Calculated properties

Task: estimate the MS-B86bl result for NbNiSi [#129] (remark: doubtful: it includes the strain energy of another functional's geometry).
Answer: E_form -0.7 eV per atom